Calculated properties

compound; symmetry; method; remark; enthalpy of formation [eV per atom]
Mo3RuCN3; Pm; r²SCAN+SOC; doubtful: it includes the strain energy of another functional's geometry; -0.19
ScLaZnIn; F-43m; r²SCAN+SOC; -; -0.43
SrNi2As2; I4/mmm; DFT-PBEsol; -; -0.70
Cd3SeC3; P-6m2; DFT (LDA); -; 0.88
HfIn2; P4/mmm; RPA@r²SCAN; -; -0.10
Cu4HgO5; I4/m; DFT-PBEsol; -; -0.35
Mg3PtAl3Si2; P-62m; TM; -; -0.39
GaScAl2N4; Cm; r²SCAN+rVV10; -; -1.32
TaAu3; P6_3/mmc; hybrid DFT (HSE06); doubtful: it includes the strain energy of another functional's geometry; 0.12
Ga2NP; R3m; PET-OMat-S (machine-learned potential); -; -0.23
MgAl2Te4; P-42m; DFT (r2SCAN); -; -0.70
TiTe2Se; P21/m; DFT (r2SCAN); doubtful: it includes the strain energy of another functional's geometry; -0.70
CuCd2GaTe4; I-42m; optB88-vdW; doubtful: it includes the strain energy of another functional's geometry; -0.31
HfTeHBr; R3m; vdW-DF3-opt1; -; -1.07
CsLiCu2Br4; I222; rSCAN; doubtful: it includes the strain energy of another functional's geometry; -1.19
CoNi2Cu; R-3m; DFT (r2SCAN); -; 0.02
Ca4SbTe2Cl; I4/mmm; r²SCAN+D4; -; -1.84
AgSc3As2Se2; P-4m2; WC; -; -0.88
BaEuIr2Ge6; Amm2; hybrid DFT (HSE06); -; -0.59
Na2HgBr3Cl; Amm2; PET-OMAD-S+D3(BJ) (machine-learned potential); -; -1.32
ordered CaTe0.2Se0.8; Immm; DFT-PBEsol; -; -1.96
BaAu3B2; P6/mmm; PET-MAD-S 1.6 (machine-learned potential); -; 0.14
SrAuP; P-6m2; DFT-PBEsol; -; -0.94
HfNbInAl; P4mm; PET-OMat-S (machine-learned potential); -; -0.19